Computed values

crystal	symmetry	system	method	remark	electron effective mass m* [m0]
Cd12Se9Te2S	Cm	-	DFT-PBE	-	0.06
HfZrNi2Sn2	R3m	-	DFT (LDA)	-	0.50
Na3LiC2O6	Cm	-	DFT-PBE	-	0.66
RbKSn2O3	R-3m	-	SCAN	-	0.30
α-MoO3	Pnma	sheet, 1 layer	vdW-DF-cx	-	0.59
YScTaNbO8	P2	-	DFT-PBE	doubtful	2.62
HfPb2Si3N8	Pm	-	DFT-PBEsol	-	0.38
BaSr3Zr2Sn2O12	I4mm	-	DFT-r2SCAN	-	0.33
Zn2TeSe	Cm	-	DFT-r2SCAN	-	0.12
SnGeSTe	Cm	-	DFT-r2SCAN	-	0.21
Zn3F2Br4	I4/mmm	-	DFT-PBEsol	-	0.25
Ba2BiSbO4Cl2	Amm2	-	WC	doubtful	0.74